{"formula": "C11b Zr2Pd", "case": "r2SCAN-relaxed structure", "xc": "r²SCAN+SOC", "average carrier speed at the Fermi level [×10⁵ m/s]": 5.43}
{"formula": "YPt2Si", "sg": "#62", "case": "crystal structure from r²SCAN, lattice constants ordered c < b < a", "xc": "LAK", "average carrier speed at the Fermi level [×10⁵ m/s]": 4.07}
{"formula": "Li2RhIn", "sg": "#216", "case": "r2SCAN-relaxed structure", "xc": "r2SCAN", "average carrier speed at the Fermi level [×10⁵ m/s]": 8.44}
{"formula": "YGe3", "sg": "#63", "case": "r²SCAN meta-GGA geometry, axes labelled b, a, c from longest to shortest", "xc": "HSE06", "average carrier speed at the Fermi level [×10⁵ m/s]": 10.0}
{"formula": "La4B4Cl5", "sg": "C2/m", "case": "r2SCAN structure, axes b < c < a", "xc": "r2SCAN", "average carrier speed at the Fermi level [×10⁵ m/s]": 7.26}
{"formula": "rock-salt TiC", "sg": "Fm-3m", "case": "r2SCAN structure", "xc": "PBEsol", "average carrier speed at the Fermi level [×10⁵ m/s]": 6.14}
{"formula": "Sr2Pt2Cd", "sg": "#71", "case": "r2SCAN-relaxed structure, a < b < c", "xc": "PBEsol", "average carrier speed at the Fermi level [×10⁵ m/s]": 6.88}
{"formula": "Au3In", "sg": "#59", "case": "relaxed using the r2SCAN functional, a the shortest axis and b the longest", "xc": "HSE06", "average carrier speed at the Fermi level [×10⁵ m/s]": 14.8}
{"formula": "C14 MoBe2", "case": "r2SCAN-relaxed structure", "xc": "PBEsol", "average carrier speed at the Fermi level [×10⁵ m/s]": 4.43}
{"formula": "TlCu2Te2", "sg": "#139", "case": "r2SCAN-relaxed structure", "xc": "PBEsol", "average carrier speed at the Fermi level [×10⁵ m/s]": 5.97}
{"formula": "full-Heusler LiRhGa2", "case": "r2SCAN-relaxed structure", "xc": "HSE06", "average carrier speed at the Fermi level [×10⁵ m/s]": 11.2}
{"formula": "PtIn2", "sg": "Fm-3m", "case": "r2SCAN structure", "xc": "PBEsol", "average carrier speed at the Fermi level [×10⁵ m/s]": 11.7}
{"formula": "RhBi2", "sg": "#2", "case": "r2SCAN-relaxed structure, a < b < c", "xc": "r²SCAN+SOC", "remark": "without dispersion, so weakly bound layers or chains may lie too far apart", "average carrier speed at the Fermi level [×10⁵ m/s]": 3.65}
{"formula": "Ti3O", "sg": "#149", "case": "r2SCAN-relaxed structure", "xc": "HSE06", "average carrier speed at the Fermi level [×10⁵ m/s]": 2.09}
{"formula": "LaAuSb", "sg": "#194", "case": "r2SCAN-relaxed structure", "xc": "r2SCAN", "remark": "without dispersion, so weakly bound layers or chains may lie too far apart; its Fermi surface is small, so slight doping could change this greatly", "average carrier speed at the Fermi level [×10⁵ m/s]": 4.60}
{"formula": "Li13Sn5", "sg": "#164", "case": "r2SCAN-relaxed structure", "xc": "r²SCAN+SOC", "average carrier speed at the Fermi level [×10⁵ m/s]": 7.91}
{"formula": "NiRhAs", "sg": "#129", "case": "r2SCAN-relaxed structure", "xc": "r²SCAN+SOC", "average carrier speed at the Fermi level [×10⁵ m/s]": 6.39}
{"formula": "CaRu2P2", "sg": "I4/mmm", "case": "r2SCAN structure", "xc": "LAK", "average carrier speed at the Fermi level [×10⁵ m/s]": 6.83}
{"formula": "L10 TiIr", "case": "r2SCAN-relaxed structure", "xc": "HSE06", "remark": "the lattice has imaginary phonons at 295 K in one or more functionals", "average carrier speed at the Fermi level [×10⁵ m/s]": 6.55}
{"formula": "CaPb3", "sg": "Pm-3m", "case": "r2SCAN structure", "xc": "PBEsol", "remark": "the lattice has imaginary phonons at 295 K in one or more functionals", "average carrier speed at the Fermi level [×10⁵ m/s]": 9.17}
{"formula": "rock salt LuBi", "sg": "#225", "case": "r2SCAN-relaxed structure", "xc": "HSE06", "remark": "without dispersion, so weakly bound layers or chains may lie too far apart", "average carrier speed at the Fermi level [×10⁵ m/s]": 7.68}
{"formula": "Zr5SiSb3", "sg": "P63/mcm", "case": "r2SCAN structure", "xc": "r2SCAN", "average carrier speed at the Fermi level [×10⁵ m/s]": 3.89}
{"formula": "Sc2Ir", "sg": "Fd-3m", "case": "r2SCAN structure", "xc": "r²SCAN+SOC", "average carrier speed at the Fermi level [×10⁵ m/s]": 0.891}
{"formula": "CaZn2Si2", "sg": "#139", "case": "r2SCAN-relaxed structure", "xc": "LAK", "average carrier speed at the Fermi level [×10⁵ m/s]": 9.08}
{"formula": "MoPt2", "sg": "#71", "case": "r2SCAN-relaxed structure, a < b < c", "xc": "PBEsol", "remark": "the lattice has imaginary phonons at 295 K in one or more functionals", "average carrier speed at the Fermi level [×10⁵ m/s]": 6.07}
{"formula": "YPdTl", "sg": "#189", "case": "r2SCAN-relaxed structure", "xc": "PBEsol", "average carrier speed at the Fermi level [×10⁵ m/s]": 4.16}
{"formula": "Tl", "sg": "Fm-3m", "case": "r2SCAN structure", "xc": "LAK", "remark": "the lattice has imaginary phonons at 295 K in one or more functionals", "average carrier speed at the Fermi level [×10⁵ m/s]": 12.8}
{"formula": "OsO2", "sg": "Pa-3", "case": "r2SCAN structure", "xc": "LAK", "average carrier speed at the Fermi level [×10⁵ m/s]": 3.17}
{"formula": "half-Heusler MgAuSn", "sg": "F-43m", "case": "r2SCAN structure", "xc": "r²SCAN+SOC", "average carrier speed at the Fermi level [×10⁵ m/s]": 10.5}
{"formula": "LuPtSn", "sg": "P-62m", "case": "r2SCAN structure", "xc": "r²SCAN+SOC", "average carrier speed at the Fermi level [×10⁵ m/s]": 5.57}
{"formula": "KHg", "sg": "#2", "case": "r2SCAN-relaxed structure, a < b < c", "xc": "r2SCAN", "average carrier speed at the Fermi level [×10⁵ m/s]": 5.33}
{"formula": "hexagonal Laves phase ReBe2", "case": "r2SCAN-relaxed structure", "xc": "HSE06", "average carrier speed at the Fermi level [×10⁵ m/s]": 7.31}